r2SCAN+rVV10 predicts that InO₅PZn in P2₁2₁2₁ has a V/N of 11.9 A^3/atom.